DFT results

* gas-phase reaction ZrCl3(hmds) → ZrCl3 + hmds, hmds: bis(trimethylsilyl)amido: r2SCAN-D4//PBE0-D3(BJ) (remark: not checked against measurements) bond dissociation enthalpy at 298 K 430.6 kJ mol⁻¹
* conversion of adsorbed cyclo[CCCHCHCH] to adsorbed CCHCHCHC on CoAl(110) terminated by both Al and Co: harmonic transition-state theory on rev-vdW-DF2 (remark: this method missed its lab check on barriers) log10 of the forward rate coefficient in s⁻¹ at 200 °C 8.0, log10 of the forward rate coefficient in s⁻¹ at 300 °C 8.8, log10 of the forward rate coefficient in s⁻¹ at 400 °C 9.5, log10 of the reverse rate constant in s⁻¹ at 300 °C -1.6
* a-InGaZnO4 cooled at a rate of 3 × 10¹² K/s, O atom (bonded to 2 Ga and 1 Zn; 2.69 Å from the defect) at an O vacancy (charge +2; the missing O was bonded to 1 In, 1 Ga and 2 Zn; nearest metals Zn at 2.1 Å, Zn at 2.2 Å, Ga at 2.2 Å, In at 2.3 Å and Ga at 2.9 Å): LAK on r2SCAN geometries (remark: such values missed their lab check; a learned potential made the glass) ¹⁷O quadrupole coupling constant (C_Q) 4.62 MHz
* hydroxylated α-Al2O3(0001) (15.3 bridging OH per nm²) with adsorbed BrF3, intact molecule, surface coverage 0.73 nm^-2: r2SCAN+rVV10 Q_Bader(adsorbate), net -0.25 e, vacuum level shift upon adsorption 0.98 eV
* 3R-MoS2, Mg_i: DD-RSH-CAM nearest-neighbour Mg–S distance, charge state +1 2.46 angstrom, nearest-neighbour Mg–S distance, charge state 0 2.45 angstrom
* gas-phase reaction BiCl2(NiPr2) → BiCl2 + NiPr2: ωB97M-V//PBE0-D3(BJ) (remark: not checked against measurements) bond dissociation enthalpy at 298 K 179.8 kJ mol⁻¹, Δ_rG (298 K, 1 bar) 123 kJ mol⁻¹, Δ_rG (500 K, 1 bar) 82 kJ mol⁻¹, Δ_rG (700 K, 1 bar) 42 kJ mol⁻¹
* gas-phase reaction [Zn(OSiMe3)2]2 → 2 Zn(OSiMe3)2: a collision-limit estimate on ωB97M(2)//PBE0-D3(BJ) (remark: not checked against measurements) upper-limit estimate of log10(k_∞ / s⁻¹) at T = 200 °C 3.6, upper-limit estimate of log10(k_∞ / s⁻¹) at T = 300 °C 6.8, upper-limit estimate of log10(k_∞ / s⁻¹) at T = 400 °C 9.1
* boron carbide (B13C2): rev-vdW-DF2 maximum phonon frequency without LO-TO splitting 1536 1/cm, zero-point energy 0.127 eV atom⁻¹, molar vibrational entropy at 298 K (per mole of formula units) 93.3 J/(mol K)
* asymmetric 90° grain boundary (1 -1 0)/(0 0 -1) in D023 Al3Zr: r2SCAN V_exc per unit area 0.21 angstrom, nearest-neighbor Al-Al distance (shortest) 2.56 angstrom, minimum Al-Zr internuclear distance 2.67 angstrom, nearest-neighbor Zr-Zr distance (shortest) 3.73 angstrom
* gas-phase reaction Al(CH3)F2 → AlF2 + CH3: a collision-limit estimate on ωB97M(2)//PBE0-D3(BJ) with Lindemann falloff (remark: not checked against measurements) log10 of the upper-bound rate coefficient in s⁻¹ (300 °C, 100 Pa N2 buffer gas) -15.0
* Rh_2 cluster on the clean RuO2(110) surface, minimum-energy configuration found, non-reacted with the surface: RPBE (remark: the same calculation in r2SCAN+rVV10 missed its lab check; the slab's magnetism may be an artefact) binding energy per atom relative to isolated adatoms (positive = bound) 0.46 eV, detachment energy of one atom to an isolated adatom 0.91 eV, energy per atom relative to the bulk metal 2.01 eV, cluster binding energy per atom with respect to atoms in vacuum (> 0 if bound) 2.98 eV
* gas-phase dissociative electron attachment e⁻ + BMe2(PH3) → BMe2⁻ + PH3: ωB97M-V//ωB97X-D3(BJ) (remark: not checked against measurements) 0 K thermochemical threshold energy 0.81 eV
* hydrogen loss from adsorbed CH3NH2 (CH3NH2* → CH2NH2* + H*) on the Ni/Si-terminated NiSi(010) slab with bulk axes b < a < c: rev-vdW-DF2 (remark: this method missed its lab check) activation energy from the adsorbed reactant 1.37 eV, transition-state level on the energy profile, with the gas-phase reactant as zero -0.06 eV
* CH3NH(ads) → CH3N(ads) + H(ads) on Al-terminated θ-phase CuAl2(001): harmonic transition-state theory on RPBE//rev-vdW-DF2 log10 of the forward rate coefficient in s⁻¹ at 200 °C 2.6, log10 of the forward rate coefficient in s⁻¹ at 300 °C 4.6, log10 of the forward rate coefficient in s⁻¹ at 400 °C 6.0, log₁₀(k_−1/s⁻¹), reverse step, per site with θ = 1 for each reacting adsorbate, T = 300 °C 1.7
* the gas-phase dissociative ionization e⁻ + SiMeI → SiI + CH3⁺ + 2 e⁻: CCSD(T)//ωB97X-D3(BJ) (remark: not checked against measurements) 0 K thermochemical threshold energy 12.80 eV
* pseudomorphic Au on Rh(110), 1 monolayer: r2SCAN+rVV10 (remark: the slab's magnetism may be an artefact) work function 5.20 eV, minimum interatomic distance between the first monolayer and substrate Rh 2.78 angstrom, first-layer Bader charge per atom -0.16 e, top-layer spin magnetic moment per atom (Hirshfeld, absolute value) 0.01 μ_B, E_d − E_F of the surface layer -3.55 eV
* low quartz (SiO2), Cu_i–B_Si center, charge 0, C1 symmetry, local vibrational mode: the 2nd highest of 4, in a phonon gap: r2SCAN (remark: its lab check passed, but had no case like this) harmonic frequency ω 952 1/cm, harmonic local-mode frequency with boron-10 substituted for the defect's boron-11 atom 969 1/cm
* TiSi2 (space group Fddd), randomly placed Ge atoms on Si sites, concentration 9% on the silicon sublattice, 6.2 per 100 sites overall: PBEsol density of states at the Fermi level 0.38 states/(eV atom)
* P42/nmc-phase HfO2 whose cation sites are 6.25% La and whose O sites are 1.56% vacant, the vacancies compensating the dopant, fully relaxed, single Hf30La2O63 SQS: PBEsol (remark: not checked against measurements; the tetragonal cell is distorted, and is tetragonal only on average) average high-frequency dielectric constant ε_∞ 5.13
* ZrCl4 + BH3 → ZrHCl3 + BH2Cl (gas-phase ligand exchange): ωB97X-D3(BJ) Zr–Cl bond distance (reacting bond, first reactant) 2.31 angstrom, BO_Mayer(Zr–Cl) of the reacting bond in reactant 1 1.12, Hirshfeld charge of Zr in the first reactant 0.63 e, length of the reacting B–H bond in the second reactant 1.20 angstrom, second-reactant Mayer bond order for the B–H bond that undergoes reaction 0.98, B Hirshfeld charge (reactant 2) 0.18 e
* A-type La2O3, V_O–V_O center, net charge +1, spin state S = 1/2, lattice sites: O (6 × La, d_avg = 2.73 Å) and O (4 × La, d_avg = 2.39 Å), symmetry ~Cs: HSE06 total lanthanum spin population 0.74 electrons, total oxygen spin population 0.26 electrons
* N in place of one Si atom in the top plane of the Si-terminated NbSi2(10-12) surface, N relaxes off the site: rev-vdW-DF2 N height above the topmost atoms of the clean surface 0.28 angstrom, Δr(N) relative to the lattice site 1.57 angstrom, minimum N–Nb interatomic distance 1.89 angstrom, q_Bader(N) -1.13 e, maximum host-atom displacement 0.69 angstrom
* heavily doped Si (Fd-3m) with Te substituting for 1.85% of the host atoms (9.2×10²⁰ cm⁻³), periodically doped with neutral impurities, r2SCAN cell parameters from before doping, excluding SOC: TASK on r2SCAN geometries (remark: not checked against measurements) VBM shift upon doping, with host-core alignment -0.110 eV, unfolded weight at the valence band edge E_v 97 %, percentage contribution of tellurium to the valence band maximum (VBM) 3.2 %, ΔE_C on doping (host-core aligned) -0.212 eV, band-unfolding weight of the CBM state 78 %, Te contribution to the conduction band minimum 8.6 %
* amorphous SiCN:H dielectric whose H atomic fraction is 21% (represented by Si46N32C26H28), reaction Si-H + HF → Si-F + H2 of one molecule with one Si-H bond, lowest-lying among such bonds considered: PBE0-D3(BJ) on r2SCAN+rVV10 geometries (remark: barely checked against measurements; the glass is a bond-switching model; this glass's gap and easiest reactions may be those of defects; probably about 0.2 eV too low, to judge by coupled cluster on molecules; a higher saddle may lie on the way) energy of the activated complex relative to the free gas and the bare glass 0.42 eV
* ScAl (space group Pm-3m), O_i diffusion, exposed to O2 at 1 bar, extrapolated from infinite dilution, ignoring compound formation: r2SCAN + harmonic transition-state theory (remark: not checked against measurements; beyond the dilute limit, so only a formal value) log10 permeability in atoms/(m·s) at 100 °C 53.2, log10 permeability in atoms/(m·s) at 400 °C 37.5, log10 permeability in atoms/(m·s) at 800 °C 30.4
* SiF4 adsorbed on β-Si3N4(0001) with 6.0 F and 6.0 NH per nm², coverage 0.67 per nm², intact: r2SCAN+rVV10 adsorption-induced deformation energy of the surface 0.01 eV, deformation energy of the adsorbate 0.00 eV, adsorbate-surface interaction energy E_int at the adsorbed geometry -0.37 eV, nonlocal correlation contribution to the adsorption energy (dispersion) -0.19 eV, ΔZPE_ads 0.02 eV, highest harmonic wavenumber of the adsorbate 1034 1/cm
* Pt(MeCp)Me3 adsorbed on bare RuAl(110), coverage 1.00 per nm², intact: r2SCAN+rVV10 (remark: partly dissociated, with a bond stretched by over 18%; at best metastable, as a reacted form is lower in r2SCAN+rVV10) Q_Bader(adsorbate), net -1.58 e, ΔΦ_ads -0.91 eV
* La/Al co-doped SrTiO3 perovskite (1 La replacing Sr and 1 Al replacing Ti per 4 f.u.), (110) epilayer, 0% biaxial strain, most stable atomic arrangement identified, sp. gr. P1: PBEsol (remark: not checked against measurements; for one orientation of the dopants) lowest Γ-point optical phonon frequency (20-atom cell, no LO-TO splitting) 53 1/cm, max. optical phonon freq. at Γ (20-atom cell, no NAC) 814 1/cm
* NH3* dissociation to NH2* + H* on F/Ir(111) with 7.8 F atoms/nm², periodic surface cell of 1.03 square nanometres: RPBE//rev-vdW-DF2 (remark: any barrier to entering the layer is left out) transition-state level on the energy profile, with the gas-phase reactant as zero 0.18 eV
* Ag (space group Fm-3m): PBEsol on rescaled r2SCAN geometries (remark: not checked against measurements) ballistic conductance per cross-sectional area of the bulk crystal for [001] transport at 300 K 0.870 ×10¹⁵ S/m²
* wurtzite ZnO (space group P63mc), In on Zn's site, charge +1: r2SCAN (remark: such values missed their lab check) initial-state contribution to the O 1s XPS binding-energy shift from the pristine crystal, averaged over 4 atoms 2.1 Å from the defect centre 0.87 eV, initial-state ΔBE(O 1s) vs. defect-free crystal (single atom at r = 3.1 Å from defect center) 0.56 eV
* gas-phase reaction Rh(hfac)(chd) → Rh(hfac) + chd, chd: 1,3-cyclohexadiene, hfac: hexafluoroacetylacetonato: ωB97M(2)//PBE0-D3(BJ) (remark: not checked against measurements; a ground state's spin is unsure) bond dissociation enthalpy at 298 K 358.1 kJ mol⁻¹